DFT results

Cu2CdGeTeS3 in Cm, interstitial H, in the growth that favours it most / r2SCAN with HSE06 band edges / formation energy with Fermi level in mid gap 1.53 eV